First-principles data

r2SCAN+SOC run on PdZn8 (space group I4/mmm) (remark: doubtful: it includes the strain energy of another functional's geometry) finished: heat of formation = -0.1 eV/atom
r²SCAN run on KAg3F6 (space group Cmmm, orthorhombic) (remark: doubtful) finished: unit-cell parameter c = 3.590 Å